DFT results

β-Ga2O3 (010) surface without adsorbates, C atom (bonded to H, N and C; one of 2 alike) of intact adsorbed pyridine, coverage 0.73 per nm² by HSE06 ΔSCF on r2SCAN+rVV10 geometries (remark: its lab check passed, but had no case like this; the surface is metastable, as it has a lower form) => core-level C 1s binding energy (from the vacuum level of the adsorbate-free surface, calibrated to one measured line) 292.27 eV
fluorinated monoclinic HfO2(001) with 7.6 × 10¹⁴ bridging F atoms/cm², C atom (bonded to O and Mo; one of 6 alike) of intact adsorbed Mo(CO)6, coverage 0.95 per nm² by PBEsol ΔSCF on r2SCAN+rVV10 geometries (remark: its lab check passed, but had no case like this; one of several forms of this termination; the surface is metastable, as it has a lower form) => core-level C 1s binding energy (from the vacuum level of the adsorbate-free surface, calibrated to one measured line) 293.51 eV
α-cristobalite SiO2(101) with 4.9 single silanols per nm², C atom (in a molecule with no bond to the surface; bonded to 3 H and Si; one of 3 alike) of intact adsorbed SiMe3(NH2), coverage 0.61 per nm² by HSE06 ΔSCF on r2SCAN+rVV10 geometries (remark: its lab check passed, but had no case like this) => core-level C 1s binding energy (from the vacuum level of the adsorbate-free surface, calibrated to one measured line) 289.76 eV
adsorbate-free CoSi2(111) cut to expose an intact Si-Co-Si sandwich layer, C atom (in a molecule with no bond to the surface; bonded to 3 H and C; one of 3 alike) of intact adsorbed GaEt3, coverage 0.91 per nm² by RPBE ΔSCF on r2SCAN+rVV10 geometries (remark: its lab check passed, but had no case like this; at best metastable, as a reacted form is lower) => core-level C 1s binding energy (from the Fermi level, calibrated to one measured line) 283.52 eV
TiN(111) slab capped by a complete layer of NH in place of the next N plane, C atom (bonded to 3 H and Al; one of 3 alike) of intact adsorbed AlMe3, coverage 1.08 per nm² by r2SCAN ΔSCF on r2SCAN+rVV10 geometries (remark: its lab check passed, but had no case like this; an idealized termination; the hole is probably overscreened in this small cell) => core-level C 1s binding energy (from the Fermi level, calibrated to one measured line) 283.72 eV
adsorbate-free Ag(111), C atom (in C2H5; bonded to 3 H and C) of the adsorbed product of the step ZnEt2 → ZnEt* + Et*, coverage 0.87 per nm² by RPBE ΔSCF on r2SCAN+rVV10 geometries (remark: its lab check passed, but had no case like this; the product may have lower forms) => core-level C 1s binding energy (from the Fermi level, calibrated to one measured line) 284.19 eV
bare Pd(111), C atom (in C2H5Ga; bonded to 3 H and C) of reacted GaEt3 (split into C2H5Ga (on Pd) and 2 × C2H5 (on Pd)), coverage 0.95 per nm² by r2SCAN ΔSCF on r2SCAN+rVV10 geometries (remark: its lab check passed, but had no case like this; other products may be lower; a charge-transfer final state, so the main line may lie higher) => core-level C 1s binding energy (from the Fermi level, calibrated to one measured line) 284.68 eV
hydroxylated anatase TiO2 (001) facet with 4.7 singly coordinated OH groups per nm², C atom (bonded to H and 2 N; C-N 1.33 to 1.34 Å) of intact adsorbed 1,2,4-triazole, coverage 0.78 per nm² by PBEsol ΔSCF on r2SCAN+rVV10 geometries (remark: the real surface's full reconstruction is left out) => core-level C 1s binding energy (from the vacuum level of the adsorbate-free surface, calibrated to one measured line) 291.84 eV
bare m-ZrO2(-111) surface, C atom (bonded to 2 H, N and C; one of 4 alike) of intact adsorbed SiH2(NEt2)2, coverage 0.75 per nm² by HSE06 ΔSCF on r2SCAN+rVV10 geometries (remark: its lab check passed, but had no case like this) => core-level C 1s binding energy (from the vacuum level of the adsorbate-free surface, calibrated to one measured line) 290.60 eV
a-Si2N2O terminated by NH2 (1.7 nm⁻²), OH (3.4 nm⁻²) and NH (3.4 nm⁻²), C atom (bonded to 3 H and Al; one of 3 alike) of intact adsorbed AlMe3, coverage 0.85 per nm² by PBEsol ΔSCF on r2SCAN+rVV10 geometries (remark: its lab check passed, but had no case like this; one small patch, and a learned potential made the glass; the surface is metastable, as it has a lower form) => core-level C 1s binding energy (from the vacuum level of the adsorbate-free surface, calibrated to one measured line) 287.94 eV
silicon (100) surface in the 2×1 reconstruction with one fluorine atom bonded to each dimer atom, C atom (in C6H15O3Si; bonded to 2 H, O and C; one of 3 alike) of reacted Si(OEt)4 (split into C6H15FO3Si (with F from the slab, with no bond to the surface) and C2H5O (on Si)), coverage 0.85 per nm² by PBEsol ΔSCF on r2SCAN+rVV10 geometries (remark: its lab check passed, but had no case like this; other products may be lower) => core-level C 1s binding energy (from the vacuum level of the adsorbate-free surface, calibrated to one measured line) 292.00 eV
β-Si3N4(0001) surface with 6.0 NH2 and 6.0 NH groups per nm², C atom (in a molecule with no bond to the surface; bonded to 2 C and 2 Co) of intact adsorbed dicobalt hexacarbonyl tert-butylacetylene, coverage 0.67 per nm² by PBEsol ΔSCF on r2SCAN+rVV10 geometries (remark: its lab check passed, but had no case like this; less sure, as electrons probably drifted into a level that the hole pulls down) => core-level C 1s binding energy (from the vacuum level of the adsorbate-free surface, calibrated to one measured line) 289.54 eV
adsorbate-free Cu(100), C atom (bonded to H, 2 C and Ru, and to Cu of the surface) of intact adsorbed Ru(EtCp)2, coverage 0.99 per nm² by PBEsol ΔSCF on r2SCAN+rVV10 geometries (remark: its lab check passed, but had no case like this; partly dissociated, with a bond stretched by over 18%) => core-level C 1s binding energy (from the Fermi level, calibrated to one measured line) 284.50 eV
adsorbate-free Ta(110), C atom (in CH3In; bonded to 3 H and In) of reacted InMe3 (split into CH3In (on Ta) and 2 × CH3 (on Ta)), coverage 0.81 per nm² by r2SCAN ΔSCF on r2SCAN+rVV10 geometries (remark: its lab check passed, but had no case like this; other products may be lower; a charge-transfer final state, so the main line may lie higher) => core-level C 1s binding energy (from the Fermi level, calibrated to one measured line) 283.60 eV
Ru(0001), with a full layer of H in fcc hollows, C atom (in C12H31MoN4, which has no bond to the surface; bonded to 3 H and C; one of 6 alike) of reacted Mo(NtBu)2(NMe2)2 (turned into C12H31MoN4 (with H from the slab, with no bond to the surface)), coverage 0.63 per nm² by r2SCAN ΔSCF on r2SCAN+rVV10 geometries (remark: its lab check passed, but had no case like this; other products may be lower; the hole is probably overscreened in this small cell; a charge-transfer final state, so the main line may lie higher) => core-level C 1s binding energy (from the Fermi level, calibrated to one measured line) 285.92 eV
bare Ge(100), with buckled dimers (p(2×2)), C atom (bonded to 3 H and N; one of 8 alike) of intact adsorbed Ti(NMe2)4, coverage 0.78 per nm² by HSE06 ΔSCF on r2SCAN+rVV10 geometries (remark: its lab check passed, but had no case like this) => core-level C 1s binding energy (from the vacuum level of the adsorbate-free surface, calibrated to one measured line) 290.75 eV